{"compound": "Sb4S3SeTe2", "space_group": "No. 8", "system": "Sn on the Sb site (next to 6 Te), 1 out of 12", "method": "optB88-vdW", "substitution energy E_sub [eV]": -0.12}
{"compound": "Y2FePt3Ge4", "space_group": "No. 115", "system": "Ir on the Pt site (4-fold site), 1 out of 12", "method": "r²SCAN-L", "remark": "doubtful: it includes the strain energy of another functional's geometry", "substitution energy E_sub [eV]": 0.09}
{"compound": "AlB2-type HfB2", "system": "Mn on the Hf site, 1 out of 8", "method": "GGA-PBEsol", "substitution energy E_sub [eV]": 3.37}
{"compound": "Ba5TaN4F2", "space_group": "No. 8", "system": "P on the N site (4-fold site), 1 out of 12", "method": "PET-OMat-S (machine-learned potential)", "substitution energy E_sub [eV]": 0.02}
{"compound": "Mn2CoAl", "space_group": "F-43m", "system": "Ru substituting for Co, 1 in 8", "method": "r²SCAN+rVV10", "substitution energy E_sub [eV]": -0.30}
{"compound": "Y2CS", "space_group": "No. 166", "system": "Si on the C site, 1 out of 7", "method": "LDA", "remark": "doubtful: it includes the strain energy of another functional's geometry", "substitution energy E_sub [eV]": 0.53}
{"compound": "HfZr4CN4", "space_group": "No. 107", "system": "Pb on the Zr site (site 3 of 4), 1 out of 20", "method": "MACE-MPA-0 (machine-learned potential)", "substitution energy E_sub [eV]": 6.19}
{"compound": "RuRh5Al6", "space_group": "No. 71", "system": "Ge on the Al site (next to 6 Rh and 2 Ru), 1 out of 12", "method": "r²SCAN+SOC", "remark": "doubtful", "substitution energy E_sub [eV]": 1.73}
{"compound": "V3B2", "space_group": "P4/mbm", "system": "Co substituting for V (12-fold site), 1 in 18", "method": "GGA-PBEsol", "substitution energy E_sub [eV]": 0.50}
{"compound": "double perovskite NaLa2RuO6", "system": "Re on the Ru site, 1 out of 4", "method": "MS0", "remark": "not the ground state; doubtful: it includes the strain energy of another functional's geometry", "substitution energy E_sub [eV]": -1.32}
{"compound": "LiNbO3-type LiUO3", "system": "Hg on the Li site, 1 out of 8", "method": "MACE-MPA-0 (machine-learned potential)", "substitution energy E_sub [eV]": 4.16}
{"compound": "HfSnS2Te2", "space_group": "No. 156", "system": "Bi on the Te site (site 4 of 4), 1 out of 12", "method": "rVV10", "substitution energy E_sub [eV]": 1.46}
{"compound": "NbRh", "space_group": "No. 10", "system": "Ti on the Nb site (site 1 of 2), 1 out of 12", "method": "GGA-PBEsol", "substitution energy E_sub [eV]": -0.51}
{"compound": "Ba3In2Sn3", "space_group": "P21/m", "system": "Al substituting for Sn (9-fold site), 1 in 12", "method": "r²SCAN", "substitution energy E_sub [eV]": 1.16}
{"compound": "In5As2Sb3", "space_group": "Cm", "system": "Se substituting for Sb (site 2 of 3), 1 in 9", "method": "PET-MAD-S 1.6 (machine-learned potential)", "substitution energy E_sub [eV]": -0.72}
{"compound": "IrO2", "space_group": "No. 136", "system": "Re on the Ir site, 1 out of 8", "method": "LAK", "remark": "doubtful: it includes the strain energy of another functional's geometry", "substitution energy E_sub [eV]": -2.19}
{"compound": "MgW2O6", "space_group": "No. 31", "system": "Li on the Mg site, 1 out of 4", "method": "OFR2", "remark": "doubtful: it includes the strain energy of another functional's geometry", "substitution energy E_sub [eV]": -0.21}
{"compound": "Cd4ZnS4Se", "space_group": "No. 44", "system": "Hg on the Cd site (site 4 of 4), 1 out of 12", "method": "GGA-PBEsol", "substitution energy E_sub [eV]": 0.91}
{"compound": "Pt2Ni3CuAl6", "space_group": "No. 8", "system": "Ag on the Pt site (next to 8 Al, 1 Cu, 4 Ni and 1 Pt), 1 out of 6", "method": "optB88-vdW", "remark": "doubtful: it includes the strain energy of another functional's geometry", "substitution energy E_sub [eV]": 2.20}
{"compound": "HfAs", "space_group": "No. 160", "system": "Zr on the Hf site (site 2 of 2), 1 out of 14", "method": "SOGGA", "substitution energy E_sub [eV]": -0.37}
{"compound": "TiPdTe4", "space_group": "No. 164", "system": "Sn on the Ti site, 1 out of 4", "method": "r²SCAN+rVV10", "substitution energy E_sub [eV]": 1.91}
{"compound": "low-cristobalite AlPO4", "space_group": "C2221", "system": "Si substituting for Al, 1 in 4", "method": "LDA", "remark": "doubtful: it includes the strain energy of another functional's geometry", "substitution energy E_sub [eV]": 4.93}
{"compound": "In3GaP2Sb2", "space_group": "No. 1", "system": "Si on the Ga site, 1 out of 4", "method": "GGA-PBEsol", "substitution energy E_sub [eV]": 0.99}
{"compound": "face-centered cubic Ni", "system": "substitutional Rh dopant, 1 out of 27", "method": "PET-OMat-S (machine-learned potential)", "substitution energy E_sub [eV]": 0.15}